Calculated properties

amorphous SiO2 with 4.1 OH per nm², band of the N-C stretch of CH2 bonded to C and N (mixed with the rock of CH3 bonded to C; C-C stretch of CH3 bonded to C; the 3rd highest in wavenumber of 3 such; one mode per cell) at the reacting site before the step O-H* + O-Hf(NEtMe)3* → (O)2Hf(NEtMe)2* + HNEtMe (earlier: Hf(NEtMe)4 binds at O-H and loses NEtMe as HNEtMe), 1.5 nm² cell by rev-vdW-DF2 (remark: one small patch, and a learned potential made the glass) -> mean length of the stretching bonds 1.468 Å